First-principles data

When a free-standing [110] NW (diameter 1.26 nm) of Pt in Fm-3m, cubic (23 atoms per repeat, 300 K, current along the wire) is calculated with PBEsol + non-self-consistent spin-orbit coupling (remark: not checked against measurements), the ballistic conductance at -0.2 eV relative to the Fermi level is 19.2 G₀, the ballistic conductance at -0.1 eV relative to the Fermi level is 19.7 G₀, the ballistic conductance at +0.1 eV relative to the Fermi level is 18.5 G₀ and the ballistic conductance at +0.2 eV relative to the Fermi level is 17.3 G₀.